First-principles data

compound; symmetry; method; Fröhlich scattering fraction for electrons in the impurity-free crystal at 300 K [%]; best-to-worst-axis S²σ ratio at 300 K from AMSET, at the electron concentration that maximizes the best-axis S²σ; peak n-type thermoelectric power factor S²σ at 300 K along the most favorable axis, from AMSET [μW/(cm K²)]; AMSET n-type conductivity at 300 K for n = 10¹⁹ cm⁻³ [S/cm]; electron mobility at n = 10¹⁹ cm⁻³ and 300 K (AMSET) [cm²/Vs]
Sb2TeS2; R-3m; AMSET without the carriers' screening of phonons (r²SCAN's bands fitted to HSE06's, with spin-orbit coupling); 94; 4.0; 21.6; 283; 177
ScAlCO; P63mc; AMSET without the carriers' screening of phonons (r²SCAN's bands fitted to HSE06's, with spin-orbit coupling); 85; 4.4; 22.8; 123; 76
CuGaSeS; I212121, No. 24; AMSET without the carriers' screening of phonons (r²SCAN's bands fitted to HSE06's, with spin-orbit coupling); 95; 1.1; 5.0; 426; 266
Sr2BiScO6; P21/c, No. 14; AMSET without the carriers' screening of phonons (r²SCAN's bands fitted to HSE06's, with spin-orbit coupling); 96; 1.0; 2.9; 39; 25
Cu2CdGeSe3S; Cm, No. 8; AMSET without the carriers' screening of phonons (r²SCAN's bands fitted to HSE06's, with spin-orbit coupling); 96; 1.1; 6.6; 694; 433
monoclinic copper germanium sulphide; -; AMSET without the carriers' screening of phonons (r²SCAN's bands fitted to HSE06's, with spin-orbit coupling); 88; 1.4; 8.7; 451; 282
Mg2SnGeN4; Pmn21, No. 31; AMSET without the carriers' screening of phonons (r²SCAN's bands fitted to HSE06's, with spin-orbit coupling); 64; 1.3; 4.7; 285; 178
stannite Cu2ZnSiTe4; -; AMSET without the carriers' screening of phonons (r²SCAN's bands fitted to HSE06's, with spin-orbit coupling); 85; 1.3; 16.7; 394; 246
Ba3ThTe7; Imm2, No. 44; AMSET without the carriers' screening of phonons (r²SCAN's bands fitted to HSE06's, with spin-orbit coupling); 84; 1000; 26.2; 88; 55
chalcopyrite CuAlS2; I-42d; AMSET without the carriers' screening of phonons (r²SCAN's bands fitted to HSE06's, with spin-orbit coupling); 90; 1.1; 10.3; 161; 100
AgMg2InTe4; I-42m, No. 121; AMSET without the carriers' screening of phonons (r²SCAN's bands fitted to HSE06's, with spin-orbit coupling); 96; 1.2; 3.4; 267; 166